First-principles data

Formula & Symmetry & Method & Result \\
\hline
monoclinic potassium molybdenum chloride K$_3$MoCl$_6$ & P2$_1$/c & r2SCAN+U+rVV10 & conduction-band effective mass 8.70 m0 \\
monoclinic potassium tantalum chloride K$_2$Ta$_3$Cl$_9$ & C2/m & r2SCAN+rVV10 & conduction-band effective mass 3.50 m0 \\
monoclinic rubidium dysprosium copper sulfide Rb$_2$Dy$_4$Cu$_4$S$_9$ & C2/m & r²SCAN & conduction-band effective mass 0.69 m0 \\
orthorhombic BaBiClO$_6$Se$_2$ & Cmc2$_1$ & r²SCAN & electron effective mass m$_n$* (density of states) 4.0 m0; conduction-band effective DOS at room temperature 2e+20 per cm³; spacing of the two lowest CBs 0.00 eV; m$_h$* 11 m0; hole DOS effective mass 13 m0; effective density of states in the valence band at room temperature 1.2e+21 per cm³ \\